DFT results

dissociation of adsorbed ZnI2 into adsorbed ZnI and I on Mo(110) | rev-vdW-DF2 | Zn-I distance in the transition state (breaking bond): 3.62 Å | magnitude of the transition state's imaginary frequency (rigid slab): 36 cm-1 | net Bader charge on the adsorbate in the transition state: -0.78 e | zero-point correction to the forward barrier: 0.00 eV